According to r2SCAN, an O atom (bonded to 2 In, 1 Ga and 1 Zn; 2.79 Å from the defect) at an O vacancy holding two H (charge +2; as one H on metal and a hydroxyl; the missing O was bonded to 2 In and 2 Zn; nearest metals Zn at 1.7 Å, Zn at 1.9 Å, In at 2.9 Å, In at 3.4 Å and Ga at 3.5 Å) in melt-quenched amorphous InGaZnO4 (quench rate 270 K/ps) (remark: such values missed their lab check; a learned potential made the glass; includes a lasting rearrangement of the glass) has a C_Q(¹⁷O) of 1.98 MHz and a quadrupole asymmetry parameter η of 0.67.
According to transition-state theory on r2SCAN+rVV10, the reaction OH* + imidazole → N2C3H3* + H2O on non-crystalline SiO2 with 4.1 surface OH groups per square nanometer (1.45 nm² supercell, gas pressure 10 Pa) (remark: not checked against measurements; one patch of a glass that a learned potential made; the reference surface relaxed to a lower form; the slab has a lower form) has an Arrhenius activation energy of the gaseous product's desorption step, 250 °C of 0.24 eV, a log₁₀ of the Arrhenius prefactor for desorption of the gaseous reaction product, in s⁻¹, at 250 °C of 15.2 and a log10(k_des/s⁻¹) of the gaseous product at 250 °C of 12.8.
According to RPBE, interstitial C at the asymmetric 70° grain boundary (10 -6 -4 1)/(8 -6 -2 -9) in hcp Ru (site ranked 69 of 94 from the most stable by a learned potential, 0.99 solute atoms per nm²) (remark: not checked against measurements) has a solute energy relative to that at its most favourable site in bulk Ru (negative values indicate a segregation tendency) of -0.02 eV.